gas-phase ion-pair formation e⁻ + Ni(EtCp)(OH) → Ni(OH)⁺ + EtCp⁻ + e⁻
functional: B2GP-PLYP-D3(BJ)//ωB97X-D3(BJ)
remark: not checked against measurements
thermochemical onset at 0 K: 10.13 eV

amorphous-phase InGaZnO4, Ga atom (neighbours O at 1.79, 1.83 and 1.88 Å; H at 1.64 Å; nearest metal Ga at 2.94 Å; 1.64 Å from the defect) at an O vacancy holding one H (charge -1; as H on metal; the missing O was bonded to 1 In, 2 Ga and 1 Zn; nearest metals Zn at 1.8 Å, Ga at 2.2 Å, Ga at 2.4 Å, In at 2.5 Å and Ga at 2.9 Å)
functional: HSE06 on r2SCAN geometries
remark: such values missed their lab check; a learned potential made the glass; it may ionize in a larger cell; metals trap two of the electrons, and in HSE06 such forms are almost never as stable as charge +1; includes a lasting rearrangement of the glass
gallium-71 quadrupolar coupling C_Q: 20.4 MHz
quadrupolar asymmetry: 0.51

slab model of the tetragonal ZrO2 (110) surface (P42/nmc, free-standing, 12 cation layers), indexed on a 3.6 × 3.6 × 5.2 Å cell, bare
functional: one-shot HSE06 on r2SCAN+rVV10 orbitals and geometries
remark: this method missed its lab check; it may have no barrier to the lower form; only metastable; the k-mesh can miss a band edge
average bulk-referenced IP of the two surfaces: 8.77 eV

wurtzite AlN (space group P63mc), Pt on Al's site, charge -3, atom: Al with 4 N at 1.88 to 1.99 Å and 1 Pt at 2.45 Å, 2.4 Å from the defect
functional: DFT-r2SCAN
Al Bader charge q (ground state): 2.40 e
change in Al Bader charge relative to the perfect crystal: 0.00 e

amorphous oxide of Ga and Zn in the atomic ratio 5:1, Ga atom (bonded to 4 O at 1.83 to 1.86 Å) (the lower in coupling of 2 such), defect-free, quenched sample 2
functional: DFT-r2SCAN
remark: such values missed their lab check; a learned potential made the glass
gallium-71 quadrupolar coupling C_Q: 9.5 MHz
quadrupolar asymmetry: 0.77

MgO (space group Fm-3m), vacancy of Mg next to interstitial H, charge +1, spin 1, about Cs symmetry, nucleus: O with 6 Mg at 2.05 to 2.14 Å, 5.9 Å from the atom with the most spin
functional: DD-PBE0 on HSE06 geometries
remark: HSE06, which gave the structure, may spread the hole too far
isotropic ¹⁷O hyperfine constant A_iso: -1.02 MHz
¹⁷O dipolar hyperfine coupling T (A∥ = a_iso + 2T): -2.27 MHz
¹⁷O nuclear quadrupole coupling e²Qq/h: -0.64 MHz
N↑ − N↓ in the atom's Voronoi cell: 0.024 electrons

monoclinic (P21/c) ZrO2 with Gd on 6.25% of the cation sites, Ge on 3.12% of the cation sites and compensating vacancies on 1.56% of the O sites, stress-free, one quasi-random Zr29Gd2GeO63 cell
functional: r2SCAN+rVV10
remark: not checked against measurements
ΔE relative to the polar Pca2_1 phase: -18.4 meV per formula unit

monoclinic HfO2 (space group P21/c), Mn on Hf's site, charge -2, spin 5/2, about C1 symmetry, nucleus: Mn with 7 O at 2.09 to 2.44 Å, part of the defect and with the most spin
functional: r2SCAN on HSE06 geometries
N↑ − N↓ in the atom's Voronoi cell: 4.612 electrons

Σ5 (110)/(7-10)[001] asymmetric tilt grain boundary in bcc W
functional: DFT-PBEsol
remark: the same calculation in r2SCAN missed its lab check
grain-boundary energy, γ_GB: 2.751 J m⁻²

ZnO (wurtzite, P6_3mc), (0001) film at +3% biaxial strain, lowest unconstrained path found for polarization reversal in 48 formula units
functional: HSE06 on r2SCAN+rVV10 geometries
remark: not checked against measurements
polarization switching barrier: 49.0 meV per formula unit

gas-phase reaction SiH(NMe2)3 → Si(NMe2)2 + HNMe2
functional: transition-state theory on ωB97M(2)//PBE0-D3(BJ)
remark: not checked against measurements
log10[k∞(200 °C)/s⁻¹]: -19.7
log10[k∞(300 °C)/s⁻¹]: -13.9
log10[k∞(400 °C)/s⁻¹]: -9.8

HF-induced Si-Si cleavage of the SiGe model cluster SiH(GeH3)2-SiH3 in water, 3 further explicit waters, etchant at 1 mol/L, direct path with no adduct
functional: r2SCAN-D4/SMD//B3LYP-D4
remark: this method missed its lab check
ΔG(separated reactants → reactant complex) at 25 °C: 29.6 kJ/mol
ΔG(separated reactants → TS, 25 °C) for concerted Si–F formation, Si–Si cleavage and 3 H transfers: 122.1 kJ/mol
Gibbs free energy change from the separated reactants to the product complex at 25 °C: -22.2 kJ/mol

Mo6S8Sb (space group R-3), r2SCAN structure
functional: r2SCAN+SOC + Boltzmann transport with a constant mean free path
remark: not checked against measurements
Δρ_⊥/ρ_0 (orbital, averaged over three axes, Bλ = 100 T·nm): 1.5 %
Δρ_⊥/ρ_0 (orbital, averaged over three axes, Bλ = 1000 T·nm): 42 %
orbital magnetoresistance with field parallel to current (average of three axes, B times mean free path = 100 T nm): 0.86 %
orbital magnetoresistance with field parallel to current (average of three axes, B times mean free path = 1000 T nm): 22 %

OH overlayer on δ-Ni2Si(100) with Ni termination (Miller indices for b < a < c), 1.05 nm² cell
functional: RPBE//rev-vdW-DF2
remark: not checked against measurements; the surface itself rearranges; at best metastable in rev-vdW-DF2
average formation energy per adsorbed species at 12.4 per square nanometre, relative to H2O and H2 in the gas phase: 0.13 eV

reaction [CH3][N]1[SiH]2[N]([CH3])[C]12[CH3]* → cyclo[C(CH3)(NCH3)N(CH3)SiH]* on Ir(111)
functional: harmonic transition-state theory on RPBE//rev-vdW-DF2
remark: a bond is so stretched that an adsorbate may be little more than its pieces; it probably has a faster way to split; further bonds break past the saddle
log10 of the reverse rate constant in s⁻¹ at 300 °C: 12.9

HfO2:Gd (6.25 cat%) in the monoclinic P21/c phase with compensating V_O on 1.56% of sites, clamped to the polar phase's (111) plane at -2% biaxial strain, in its own lowest orientation, one quasi-random Hf30Gd2O63 cell
functional: r2SCAN+rVV10
remark: not checked against measurements; the monoclinic phase is strongly distorted
shortest cell edge in the pseudocubic setting: 5.068 Å
b_pc (a_pc ≤ b_pc ≤ c_pc): 5.138 Å
longest cell edge in the pseudocubic setting: 5.313 Å

hydroxylated anatase TiO2(001) bearing 4.7 terminal OH groups per nm², etch step *Ti + *OH + HF(g) + NH3(g) → *Ti-F + H2O(g) + NH3(g) (HF turning OH into H2O, with NH3 as the proton's relay), 1.28 nm² cell
functional: r2SCAN+rVV10
remark: not checked against measurements
reaction energy from the separated reactants to the separated products: -0.39 eV
best-site net reaction energy including product desorption, relative to the separated reactants: -0.47 eV

bare Ru(0001) surface, bis(cyclopentadienyl)ruthenium adsorbed on a full inhibitor layer of acetic acid (bound by AcOH → C2H3O2* + ½ H2; 7.6 per nm²), 1.57 nm² cell
functional: rev-vdW-DF2//r2SCAN+rVV10
remark: not checked against measurements
molecular adsorption energy (negative if bound): -0.32 eV

amorphous In-Ga-Zn oxide (In:Ga:Zn = 3:1:1), In atom (bonded to 5 O; 3.00 Å from the defect) at interstitial H (charge -1; as a hydroxyl; nearest metals In at 2.7 Å, In at 2.7 Å, In at 2.9 Å, In at 3.0 Å and Ga at 3.0 Å)
functional: LAK on r2SCAN geometries
remark: such values missed their lab check, which had only other elements; a learned potential made the glass; metals trap two of the electrons, and in HSE06 such forms are almost never as stable as charge +1
C_Q (e²qQ/h) of ¹¹⁵In: 162 MHz

TiN(111), with a full layer of F in the places of the next N
functional: RPBE ΔSCF on r2SCAN+rVV10 geometries
remark: its lab check passed, but had no case like this; an idealized termination
bulk N 1s BE (interior line, vs. E_F, calibrated to one measured peak): 397.22 eV

reaction Mo(CH2CHCH2)Cp(CO)2* + O* → Mo(CH2CHCH)Cp(CO)2* + OH* on Mo(110)
functional: harmonic transition-state theory on optB88-vdW//rev-vdW-DF2
remark: the same calculation in rev-vdW-DF2 missed its lab check on barriers
log10 of the forward rate coefficient in s⁻¹ per surface site at 200 °C, for unit coverages of the reactants: -3.9
log10 of the forward rate coefficient in s⁻¹ per surface site at 300 °C, for unit coverages of the reactants: -0.9
log10 of the forward rate coefficient in s⁻¹ per surface site at 400 °C, for unit coverages of the reactants: 1.2
log10 of the reverse rate coefficient in s⁻¹ per surface site at 300 °C, for unit coverages of the reacting species: -1.3

Al3Sc (space group Pm-3m), freestanding 2.16-nm-diameter nanowire oriented along the [100] direction, 88 atoms per repeat, as Al66Sc22
functional: PBEsol on rescaled r2SCAN geometries
remark: not checked against measurements
energy per atom relative to the bulk crystal at 0 K: 0.326 eV per atom
excess energy normalized by the nominal surface area at 0 K: 1.67 J m⁻²

oxygen vacancy (V_O) in the vicinity of the β-Ga2O3(-201)/amorphous Al2O3 interface, 0.7 Å into the amorphous Al2O3 from interface 2, at a site bonded to 2 Al + 2 Ga
functional: DFT-HSE06
remark: one site in one model; a metastable level; a lower structure may be missing; this method missed its lab check
vertical level above valence band of β-Ga2O3 (charge +1 to +2): 2.33 eV
Franck-Condon relaxation energy in charge state +2 after the vertical transition from +1: 1.52 eV
ΔQ (+2/+1): 3.2 amu^½ Å

oxygen vacancy in TiN(001)/a-Ta2O5/TiN(001) stack with 5.2 extra O atoms per nm², 8.4 Å from the electrode's outer plane at interface 2, in the amorphous Ta2O5, at a site bonded to 3 Ta, 8.6×10¹³ per cm²
functional: LAK
remark: one site in one model; includes a wider rearrangement of the stack; a lone defect's would differ; not checked against measurements
formation energy at the metal gate Fermi level, chemical potential from O2 molecules: 3.16 eV
ΔE for O scavenging from this site into an inner N site of the electrode, displaced N towards or into the interface (negative if favourable): 3.50 eV
E_scav(O), this site → pre-existing V_N in the electrode (negative = exothermic): -1.44 eV
ΔE_seg of O from this site to the nearer interface (negative = favourable): -0.22 eV

an isolated pair of neutral C and Tc atoms, lowest electronic state found, classical scattering by the repulsive part of the potential, by centre-of-mass energy
functional: scalar-relativistic LDA
remark: not checked against measurements
σ_MT(E = 100 eV): 2.31 Å²
σ_MT(E = 300 eV): 1.42 Å²
σ_MT(E = 1000 eV): 0.677 Å²
σ_MT(E = 3000 eV): 0.298 Å²

amorphous oxide of In and Zn in the atomic ratio 2:1, O atom (bonded to 2 In and 2 Zn; 3.43 Å from the defect) at an O vacancy holding two H (charge +2; as one H on metal and a hydroxyl; the missing O was bonded to 2 In and 2 Zn; nearest metals In at 2.0 Å, Zn at 2.1 Å, In at 2.7 Å, Zn at 3.3 Å and Zn at 3.4 Å)
functional: DFT-r2SCAN
remark: not checked against measurements; a learned potential made the glass; without the cell's charged background, about 0.2 eV higher per unit of positive charge; with the core hole its sign may differ
O 1s BE shift (initial state only) vs. mean O BE of the defect-free film: -0.01 eV
initial-state contribution to the O 1s binding energy shift, referenced to the same atom with no defect present: 0.14 eV

HCOO* → CO2* + H* on Rh(111) precovered with 6.0 CO/nm², 1.01 nm² cell
functional: optB88-vdW//rev-vdW-DF2
remark: not checked against measurements
reaction energy relative to isolated adsorbed species, without coadsorbate interactions: 0.13 eV

a-SiO2 (4.1 OH/nm²), reaction [C2H3O2]* + Ru(dmbd)(CO)3 → [C2H3O2]Ru(dmbd)(CO)2* + CO (Ru(dmbd)(CO)3 = tricarbonyl(2,3-dimethylbutadiene)ruthenium) at a full inhibitor layer of acetic acid (bound by AcOH + OH* → C2H3O2* + H2O; 3.4 per nm²), less one molecule per cell,, 1.45 nm² cell, gas at 10 Pa
functional: transition-state theory on rev-vdW-DF2//r2SCAN+rVV10
remark: not checked against measurements; one patch of a glass that a learned potential made; the slab has a lower form; with estimated vibrations
Arrhenius desorption energy E_des of the gaseous product, T = 250 °C: 0.14 eV
log10(k_des/s⁻¹) of the gaseous product at 250 °C: 11.5

two-atom system of uncharged Xe and Ir in free space, lowest electronic state found, positive if the Ir end is positive
functional: scalar-relativistic r2SCAN
dipole moment at R = 0.4 Å: -1.55 D
dipole moment at R = 0.45 Å: -2.31 D
dipole moment at R = 0.5 Å: -2.61 D
dipole moment at R = 0.6 Å: -2.51 D
dipole moment at R = 0.7 Å: -4.47 D
dipole moment at R = 0.8 Å: -3.07 D

bare Cu(111) surface, reaction Ru(EtCp)2 → C14H17Ru* + H* (by C-H scission; Ru(EtCp)2 = bis(ethylcyclopentadienyl)ruthenium) at a full inhibitor layer of pyridine (bound by pyridine → C5H4N* + ½ H2; 4.7 per nm²), less one molecule per cell,, 1.48 nm² cell, gas at 10 Pa
functional: transition-state theory on rev-vdW-DF2//r2SCAN+rVV10
remark: not checked against measurements; an unconfirmed saddle; with estimated vibrations
Arrhenius activation energy E_a with the adsorbed state as initial state, T = 250 °C: 2.02 eV
log10 of the forward rate constant from the adsorbed state (s⁻¹) at 250 °C: -5.5
log10 of the backward rate constant (s⁻¹) at 250 °C: 8.7
log10 of the fraction of impinging molecules that react at 250 °C: -17.2

dimerized Si0.5Ge0.5(100)-(2×1) with all dimer atoms singly capped by hydrogen, etch step (*Ge)2SiH2 → the surface without it + SiH2(g) (SiH2 leaving; once the site has reacted with 1 H2), at the Si that starts bonded to H at 1.49, H at 1.49, Ge at 2.38 and Ge at 2.38 Å, whose 2.38 Å bond breaks, 1.22 nm² cell
functional: HSE06-D3(BJ)//r2SCAN+rVV10 with a ωB97M-V cluster correction
remark: r2SCAN+rVV10 missed its lab check on desorption; one random arrangement of the alloy
reaction energy ΔE with the products at infinite separation: 4.44 eV

a-Si3N4 with 4.3 NH2/nm² and 4.3 NH/nm², reaction [C2H3O2]* + Mo(NtBu)2(NMe2)2 → NMe2* + [C2H3O2]Mo(NtBu)2(NMe2) (Mo(NtBu)2(NMe2)2 = bis(tert-butylimido)bis(dimethylamido)molybdenum) at a full inhibitor layer of acetic acid (bound by AcOH + NH2* → C2H3O2* + NH3; 4.3 per nm²), 1.16 nm² cell, gas at 10 Pa
functional: transition-state theory on ωB97M-V//r2SCAN+rVV10
remark: not checked against measurements; an unconfirmed saddle; crowded by its periodic images; its edge-sharing tetrahedra may be unusually reactive; one patch of a glass that a learned potential made; other bonds change too; the slab has a lower form; with estimated vibrations
log10 of the forward rate constant from the adsorbed state (s⁻¹) at 250 °C: -10.7